Simulation summary

When monoclinic HfSb2SeS4 (space group C2/m) (treated as non-magnetic) is calculated with r2SCAN+rVV10, the ρ is 5.39 g/cm³ and the energy of cohesion is 4.24 eV/atom.